Simulation summary

Formula & Space group & System & Theory & Remark & Result \\
\hline
CdVGeO₅ & C2/c, monoclinic & - & DFT (r2SCAN) & - & net magnetic moment 0.12 μB per atom \\
CSi₅ & P3m1, trigonal & - & DFT (PBEsol) & - & elastic Debye temperature 614.0 K \\
ScNbO₄ & I-4m2, tetragonal & - & revTPSS & doubtful & mean electron effective mass 0.45 electron masses \\
BN & - & sheet & DFT (PBE) & - & lattice constant a 2.511 Å; mean distance to the nearest neighbour 1.450 Å; height between the outermost atoms 0.000 Å \\
Ti₄CN₃ & R-3m, rhombohedral & +1.5% biaxial strain in the (0001) plane & PET-OMAD-S (machine-learned potential) & - & energy relative to the unstrained cell 6.573 meV/atom; mean in-plane stress, positive in tension 7.260 GPa \\
Sc₂GeSiO₇ & Cm, monoclinic & +1.6% biaxial strain in the (001) plane & DFT (LDA) & doubtful: it includes the strain energy of another functional's geometry & energy relative to the unstrained cell 7.222 meV/atom \\
HfS3 & P21/m & - & r2SCAN+D3(BJ) & - & volume 20.2 Å³ per atom \\
Pb₂Si₃ & Cm, monoclinic & on the lattice of Sn2Si3 & DFT (PBE) & doubtful & density of states within about 0.2 eV of the Fermi level 0.052 states/eV per atom \\